Crystal; Space group; Case; Functional; Remark; Result
gas-phase reaction MoEt6 + H2O → MoEt5(OH) + C2H6; -; -; ωB97M(2)//PBE0-D3(BJ); "not checked against measurements; the barrier from the reactants' complex may be much higher"; apparent enthalpy barrier of the single step at 298 K, relative to infinitely separated reactants 67.6 kJ/mol
fcc Cu Σ11 (113)[1-10] symmetric tilt GB with Co at the boundary; -; substitutional at Cu site, 1.18 solute atoms/nm²; r²SCAN; the solute's site lies off the boundary plane; "d_min(Co-Cu) 2.50 Å; net atomic charge of the Co solute from Bader analysis 0.19 e; GB expansion along the plane normal, referenced to the clean GB 0.00 Å; magnetic moment of the Co solute 1.85 μB"
t-phase HfO2 (P42/nmc) with 6.25% Ba (cation-site basis) and 3.12% compensating O vacancies (O-site basis); -; Hf30Ba2O62 SQS supercell, one configuration, matched to the polar phase's (001) plane at +2% biaxial strain, own lowest-energy orientation; r2SCAN+rVV10; "this method missed its lab check; the tetragonal cell is distorted, and is tetragonal only on average"; "⟨ε^S⟩, static relative permittivity 27.6; clamped out-of-plane static dielectric constant with the c axis lying in the film plane 31.9; lowest principal static dielectric constant at constant strain 21.6; middle principal static relative permittivity at fixed strain 28.7; largest principal static ε_r at constant strain 32.4"
the gas-phase dissociative electron attachment e⁻ + GaH3(NMe3) → GaH2(NMe3)⁻ + H; -; -; r2SCAN-D4//ωB97X-D3(BJ); not checked against measurements; thermochemical threshold E_th(0 K) 3.01 eV
Ru; Fm-3m; Te on Ru's site at the intrinsic stacking fault on (111); r2SCAN (VASP); -; relaxation volume far from the fault 7.1 Å3
B3-type AlN with In at 25% cation-site occupancy; -; 0 GPa, Al36In12N48 quasirandom supercell, single configuration; r2SCAN+rVV10; not checked against measurements; relative energy (wurtzite phase = 0) -63.7 meV per formula unit
amorphous In-Ga-Zn oxide (In:Ga:Zn = 3:1:2); -; O atom (neighbours In at 2.09 Å (which has 6 O), Zn at 2.15 Å (5 O), In at 2.21 Å (6 O), In at 2.29 Å (6 O)), defect-free, quenched sample 7; r²SCAN; "not checked against measurements; a learned potential made the glass"; initial-state O 1s core-level shift (CLS) from the mean O binding energy in the defect-free film -0.30 eV
a free-standing (101) film of 8 cation layers cut from polar orthorhombic (Pca21) ZrO2; -; polar axis c, with 1 × (F⁻ added on the positive face and O replaced by F on the negative face) per 37 Å² cell; one-shot HSE06 on r2SCAN+rVV10 orbitals and geometries; "this method missed its lab check; the k-mesh can miss a band edge"; "bulk-based ionization potential (IP) of the positive polar face 7.63 eV; ionization energy (IE) from the bulk VBM at the face with negative polarization charge 8.31 eV"
amorphous oxide of In and Zn in the atomic ratio 1:3; -; "In atom (bonded to 5 O; to 6 O without the defect; 2.66 Å from the defect) at an O vacancy holding two H (charge +2; as one H on metal and a hydroxyl; the missing O was bonded to 3 In and 1 Zn; nearest metals Zn at 2.1 Å, In at 2.1 Å, In at 2.2 Å, In at 2.7 Å and Zn at 2.8 Å)"; HSE06 on r2SCAN geometries; "such values missed their lab check, which had only other elements; a learned potential made the glass"; QCC C_Q for In-115 170 MHz
amorphous multicomponent oxide with In, Ga and Zn cations in a mole ratio of 1:1:2; -; "O atom (neighbours Zn at 1.92 Å (which has 4 O), Zn at 1.97 Å (6 O), In at 2.12 Å (5 O), Ga at 2.17 Å (6 O); 2.95 Å from the defect) at an O vacancy (charge 0; the missing O was bonded to 1 In, 1 Ga and 2 Zn; nearest metals Zn at 1.8 Å, Ga at 2.1 Å, In at 2.5 Å, Zn at 2.6 Å and Zn at 2.9 Å)"; r2SCAN ΔSCF; "not checked against measurements; a learned potential made the glass"; O 1s binding energy relative to the average for oxygen in the defect-free film -0.40 eV
adsorbed H atom on the Ir(100) surface; -; 1.7 H/nm², most stable site; BEEF-vdW on rescaled rev-vdW-DF2 geometries; "the same calculation in rev-vdW-DF2 missed its lab check on pure metals; the real surface reconstructs, unlike this one; not fully relaxed"; ΔE_ads for ½ H2(g) + * → H* (negative if exothermic) -0.45 eV
B4C; #8; Ni_{i} defect, chemical potentials referenced to the elemental phases; rev-vdW-DF2 with HSE06 band edges; "a lower state may be missing; not checked against measurements"; "ΔH_f (E_F = E_VBM + E_g/2) 2.55 eV; energetically most favorable charge state, Fermi level halfway between VBM and CBM 0.00 e"
decomposition of chemisorbed or physisorbed SiCl4 to surface-bound SiCl3 and Cl on Co/Si-terminated CoSi(100); -; -; harmonic transition-state theory on RPBE//rev-vdW-DF2; the reactant is unbound in this method, so this means little; "log10 of the rate constant of the forward reaction in s⁻¹ at 200 °C 4.1; log10 of the rate constant of the forward reaction in s⁻¹ at 300 °C 5.6; log10 of the rate constant of the forward reaction in s⁻¹ at 400 °C 6.6"
amorphous multicomponent oxide with In, Ga and Zn cations in a mole ratio of 1:4:1; -; "Ga atom (neighbours O at 1.83, 1.88 and 1.95 Å; nearest metal Zn at 3.04 Å; 1.77 Å from the defect) with the most spin in its sphere at an O vacancy (charge +1; the missing O was bonded to 3 Ga; nearest metals Ga at 1.8 Å, Ga at 2.4 Å, Ga at 2.8 Å, Ga at 2.9 Å and Ga at 3.1 Å)"; r²SCAN; "a learned potential made the glass; this form is never the stable one in HSE06"; "integrated s spin density within the atom's PAW sphere 0.157 electrons; spin-up minus spin-down p occupancy of the atom's PAW sphere 0.133 electrons; local d spin magnetization in the PAW sphere 0.000 electrons"
amorphous SiO2 surface carrying 4.1 × 10¹⁴ OH/cm²; -; "band of the bend of OH bonded to Si (the highest in wavenumber of 3 such; one mode per cell) at the reacting site before the step O-H* + SiMe3Cl → O-SiMe3* + HCl, supercell cross-section 1.5 nm²"; GGA-PBEsol; "not checked against measurements; one small patch, and a learned potential made the glass"; integrated IR absorption intensity per cell, polarised along the surface normal 20 km/mol
O vacancy near the amorphous HfO2/amorphous InGaZn4O7 interface; -; a-HfO2 side, 4.3 Å from interface 1, site with 3 Hf nearest neighbors, Fermi level at the valence band maximum of a-InGaZn4O7, O2 molecule reference; r²SCAN; "one site in one model; not converged with the cell's size; a lower structure may be missing; not checked against measurements"; ΔE_f, charge state +2 -0.18 eV